Computed values

Compound & Space group & Case & Functional & Remark & Result \\
\hline
surface step CHCHCHC* → CHCHC* + CH* on molybdenum/silicon-terminated tetragonal MoSi2(110) & - & - & harmonic transition-state theory on RPBE//rev-vdW-DF2 & - & log10(k1/s⁻¹), forward step, T = 200 °C -1.1; log10(k1/s⁻¹), forward step, T = 300 °C 1.5; log10(k1/s⁻¹), forward step, T = 400 °C 3.3; base-10 logarithm of the per-site reverse rate constant in s⁻¹ at 300 °C and unit coverages -5.6 \\
clean Rh(111) & - & ordered monolayer of the carboxylic acid C11H5F17O2 (R-COOH → RCOO* + ½ H2, R = 1H,1H,2H,2H-perfluorodecyl), 2.3 molecules per nm², 1 per cell & optB88-vdW on rev-vdW-DF2 geometries & this kind of calculation missed its lab check; such changes were mostly too negative; noisy by about 0.05 eV & change in work function after coating (Δφ) -0.61 eV \\
polar orthorhombic (Pca21) Hf0.5Zr0.5O2 with N on 3.12% of the anion sites and compensating vacancies on 1.56% of the O sites & - & clamped to the polar phase's (111) plane at -2% biaxial strain, in its own lowest orientation, one quasi-random Hf16Zr16O61N2 cell & r2SCAN+rVV10 & - & average QTAIM atomic charge of Hf 2.71 e; average QTAIM atomic charge of Zr 2.67 e; average QTAIM atomic charge of O -1.35 e; average QTAIM atomic charge of N -1.71 e \\
monoclinic HfO2 & P21/c & N on O's site next to interstitial Li, charge -1, spin 1/2, on the O site with 4 Hf at a mean 2.20 Å, about C1 symmetry, nucleus: Hf with 7 O at 2.11 to 2.26 Å and 1 Li at 2.80 Å, with the most spin & HSE06 hybrid DFT & hardly checked against measurements for such a metal; this charge is never the stable one; the orbital term is left out, and may be large; the isotropic part lacks core polarization & A_iso(¹⁷⁷Hf) -22.7 MHz; dipolar ¹⁷⁷Hf hyperfine coupling constant T (A∥ = a_iso + 2T) 6.76 MHz \\
bare Ru(0001) & - & band of the wag of H bonded to Ru and Si (the higher in wavenumber of 2 such; one mode per cell) at the reacting site before the step Cl* + SiH3* → SiH3Cl (earlier: SiH3Cl dissociates at its bond to Cl), 1.0 nm² cell & r2SCAN+rVV10 & such values missed their lab check in r2SCAN+rVV10 & harmonic wavenumber 456 cm⁻¹; harmonic wavenumber with deuterium substituted for hydrogen 327 cm⁻¹ \\
alpha-alumina & R-3c & molybdenum-on-aluminum substitution, charge 0, spin 3/2, about C3 symmetry, nucleus: Al with 6 O at 1.82 to 1.99 Å, 3.27 Å from the atom with the most spin, mean of 3 alike & HSE06 hybrid DFT & the sign means little, as η is near 1 & ²⁷Al CQ -2.96 MHz; η 0.95 \\
HfZrO4 & Pc & N on O's site next to W on Hf's site, polar orthorhombic phase, Hf and Zr in alternate (001) planes, charge 0, spin 1/2, on the O site with 2 Hf and 1 Zr at a mean 2.11 Å, about C1 symmetry, nucleus: W with 1 N at 1.77 Å and 5 O at 1.99 to 2.30 Å, part of the defect and with the most spin & PBEsol on HSE06 geometries & - & net unpaired spin inside the atomic Voronoi polyhedron 0.704 electrons \\
the reaction IrH(PF3)4* → Ir(PF3)4* + H* on Ir(111) precovered with 1.9 PF3 per nm² & - & 1.61 nm² cell & optB88-vdW//rev-vdW-DF2 & the same calculation in rev-vdW-DF2 missed its lab check on clean surfaces' barriers; any barrier to entering the layer is left out; no saddle, as the path falls straight to the products; further bonds break past the saddle & E_max(proposed path) − E(gas-phase reactant) -0.84 eV \\
gas-phase abstraction from Al(CH3)3 by atomic fluorine to form Al(CH2)(CH3)2 and HF & - & - & PW6B95-D3(BJ)//ωB97X-D3(BJ) & - & enthalpy change of the reaction at 298 K -149.4 kJ/mol \\
aluminum nitride & - & iridium-on-aluminum substitution, charge -1, spin 3/2, about C3v symmetry, nucleus: Al with 4 N at 1.88 to 1.90 Å, 5.3 Å from the atom with the most spin, mean of 6 alike & PBEsol on HSE06 geometries & the isotropic part lacks core polarization & isotropic ²⁷Al HFCC 1.53 MHz; ²⁷Al dipolar hyperfine coupling b (A∥ = a_iso + 2b) 0.16 MHz \\
reactant-side complex (gas-phase ligand exchange, ScHBr2 + SiH4 → ScH2Br + SiH3Br) & - & singlet & ωB97X-D3(BJ) & - & r(Si–Br) for the bond made in the reaction 3.59 Å; Mayer bond order of the Si–Br bond formed in the reaction 0.03 \\
O-vacancy–H complex near the interface of HfO2 on SiO2 on Si(001) & - & 0.1 Å into the amorphous SiO2 from interface 1, the upper (001) face of Si against SiO2 & HSE06 hybrid DFT & one site in one model; this method missed its lab check & isotropic Si-29 hyperfine coupling constant of the atom with the largest spin density, charge state 0 -390.0 MHz \\